We ran optB86b-vdW on a bilayer of BiTeI (I-Bi-Te from the bottom) on BiTeI (Te-Bi-I from the bottom) in AbC AcB stacking (site order: bottom to top, uppercase = anion) (remark: not checked against measurements; sensitive to the choice of valence shells) and found that its interlayer spacing between the facing atomic planes is 3.292 Å.
When the post-reaction complex of the ligand exchange Ta(CH3)Cl4 + Al(CH3)3 → Ta(CH3)2Cl3 + Al(CH3)2Cl in the gas phase (spin-zero state) is calculated with ωB97M-V//ωB97X-D3(BJ) (remark: not checked against measurements), the enthalpy at 298 K relative to the separated reactants is -100.8 kJ/mol.
We ran rev-vdW-DF2 on the reaction IrH(CO)4* → Ir(CO)4* + H* on Ir(111) precovered with 5.8 NH per nm² (1.03 nm² cell) (remark: the layer rearranges into a higher form than its reference, and a lower one may exist) and found that its Ir-H distance in the transition state (breaking bond) is 2.54 Å, its magnitude of the transition state's imaginary frequency (rigid slab) is 335 cm-1, its net Bader charge on the adsorbate in the transition state is -0.46 e and its zero-point correction to the forward barrier is -0.05 eV.
We ran hybrid DFT (HSE06) on a C_Sb center in GaAlSb2 (P-4m2, tetragonal) (ordered phase of the alloy) (remark: not checked against measurements) and found that its highest stable charge is 0.00 e and its lowest stable charge is -1 e.
When an In atom (bonded to 5 O and 1 H; to 6 O without the defect; 1.95 Å from the defect) at an O vacancy holding two H (charge 0; as two H on metals; the missing O was bonded to 1 In and 2 Ga; nearest metals Ga at 2.1 Å, In at 2.1 Å, Ga at 2.4 Å, Ga at 3.2 Å and In at 3.7 Å) in amorphous multicomponent oxide with In, Ga and Zn cations in a mole ratio of 3:2:1 is calculated with HSE06 on r2SCAN geometries (remark: such values missed their lab check, which had only other elements; a learned potential made the glass), the quadrupole coupling C_Q of ¹¹⁵In is 156 MHz.
We ran HSE06 on r2SCAN+rVV10 geometries on wurtzite ZnO with In on 8.33% of the cation sites and compensating vacancies on 4.17% of the cation sites (stress-free, one quasi-random Zn42In4O48 cell, lowest unconstrained path found for polarization reversal in 48 formula units) and found that its computed band gap (at the transition state) is 2.4 eV.
We ran DLPNO-CCSD(T)/CBS//B3LYP-D4 plus ωB97M-V/SMD solvation on the reaction in which H2O2 oxidizes the Si-Si bond of the silicon model cluster SiH2(SiH3)-SiH3 in water (1 further explicit water, etchant at 1 mol/L, an alternative to the lowest path found, one-step oxidation) (remark: this method missed its lab check) and found that its Gibbs energy barrier at 25 °C (largest rise from the reactants or any minimum reached first) is 152.2 kJ/mol.
We ran r2SCAN with semicore states on an In atom (bonded to 6 O at 2.01 to 2.52 Å) in amorphous indium gallium oxide with an atomic In:Ga ratio of 1:5 (defect-free quenched configuration #3) (remark: such values missed their lab check, which had only other elements; a learned potential made the glass) and found that its quadrupole coupling C_Q of ¹¹⁵In is -390 MHz.
When Ge-substituted 2H-MoSe2 (P63/mmc, 2.08% of Se replaced, N_Ge = 6.7×10²⁰ cm⁻³) (bulk layered material, ordered neutral dopants, lattice constants fixed at pristine r2SCAN+rVV10 values, SOC neglected) is calculated with TASK on r2SCAN+rVV10 geometries (remark: not checked against measurements), the computed mean energy of the Ge p level in the gap (above the valence band edge) is 0.61 eV, the computed bottom of the Ge p level in the gap (above the valence band edge) is 0.55 eV, the computed top of the Ge p level in the gap (above the valence band edge) is 0.72 eV, the filling of the Ge p level in the gap is 0.0 % and the share on Ge of the Ge p level in the gap is 29 %.
We ran r2SCAN molecular dynamics on one impact of a neutral 50 eV Ar atom on β-Si3N4(0001) slab carrying 6.0 OH and 6.0 NH per square nanometer (θ = 0°, aim point 0.1 Å from the topmost Si atom, impact parameters 0.96 Å to O at 1.2 Å above the top and 1.84 Å to H at 1.1 Å above the top, T = 0 K, depth positive below the host's topmost atom and negative above) (remark: one trajectory, not a mean) and found that its depth of the projectile (at 0.8 fs) is -4.36 Å, its depth of the projectile (at 5 fs) is -3.71 Å, its depth of the projectile (at 9.2 fs) is -3.06 Å, its depth of the projectile (at 13.4 fs) is -2.43 Å, its depth of the projectile (at 18.9 fs) is -1.74 Å and its depth of the projectile (at 25.7 fs) is -1.12 Å.
We ran PBEsol on HSE06 geometries on a Tc_Ti center in rutile TiO2 (P4_2/mnm, tetragonal) (charge -2, spin 3/2, about Cs symmetry, nucleus: Ti with 6 O at 1.87 to 2.02 Å, 3.56 Å from the atom with the most spin) (remark: hardly checked against measurements for such a metal; this charge is never the stable one; the orbital term is left out, and may be large) and found that its axial ⁴⁷Ti hyperfine coupling b (A∥ = a + 2b) is -0.67 MHz.
When gaseous BMe3 (name: trimethylborane) is calculated with binary-encounter-Bethe (BEB) theory on Hartree-Fock orbitals with an ωB97M-V threshold (remark: this method missed its lab check), the peak total electron-impact ionization cross section is 11.1 Å².
When the NH3-assisted hydrolysis of the Si–Si bond in the silicon cluster model SiH(SiH3)F-SiH3 in aqueous solution (extra explicit waters: 3, etchant: 1 M, mechanism: associative) is calculated with LC-ωPBE-D3(BJ)/SMD//B3LYP-D4 (remark: this method missed its lab check), the Gibbs energy of the reactant complex relative to the separated reactants (25 °C) is 21.4 kJ/mol, the Gibbs energy of the first transition state relative to the separated reactants (Si-O forms and H transfer, 25 °C) is 19.8 kJ/mol, the Gibbs energy of the intermediate relative to the separated reactants (adduct, 25 °C) is 14.3 kJ/mol, the Gibbs energy of the second transition state relative to the separated reactants (Si-Si breaks and H transfer, 25 °C) is 61.9 kJ/mol and the Gibbs energy of the product complex relative to the separated reactants (25 °C) is -81.9 kJ/mol.
We ran HSE06-D3(BJ)//r2SCAN+rVV10 with a CCSD(T) cluster correction on the reaction O-AsCl2* + H2O → O-AsCl(OH)* + HCl (co-reactant's ligand exchange; following O-H* + AsCl3 → O-AsCl2* + HCl; the grafted As is bonded to one O of the surface) on (101) surface of α-cristobalite SiO2 with 4.9 Q³ silanols per nm² (lateral cell size 1.63 nm²) (remark: not checked against measurements) and found that its adsorption energy before reaction (negative if bound) is -0.76 eV, its reaction energy (from the separated reactants to the separated products) is 0.23 eV, its reaction energy (from the separated reactants to the adsorbed products, before desorption) is -0.13 eV and its desorption energy of the gaseous product is 0.35 eV.
We ran DFT (r2SCAN) on interstitial H in amorphous In-Sn-Zn oxide (In:Sn:Zn = 4:1:1) (charge -1, as a hydroxyl whose O is bonded to In at 2.24 Å, In at 2.30 Å, In at 2.37 Å, with the next O 1.74 Å from H) (remark: a learned potential made the glass; this method's wavenumbers just missed their lab check) and found that its harmonic O-H stretch wavenumber is 3380 cm-1, its O-H bond length is 0.981 Å and its Bader charge of H is 0.60 e.
We ran PBEsol on HSE06 geometries on a W_Hf center in HfZrO4 (Pc, monoclinic) (polar orthorhombic phase, Hf and Zr in alternate (001) planes, charge -2, spin 1, about C1 symmetry, nucleus: O with 1 Hf at 2.10 Å, 1 W at 2.10 Å and 2 Zr at 2.14 to 2.20 Å, 2.1 Å from the atom with the most spin) (remark: this charge is never the stable one) and found that its isotropic ¹⁷O hyperfine coupling a is 0.95 MHz, its axial ¹⁷O hyperfine coupling b (A∥ = a + 2b) is 1.91 MHz, its quadrupole coupling eQVzz/h of ¹⁷O is -1.48 MHz and its net spin on the atom (in its Voronoi cell) is 0.057 electrons.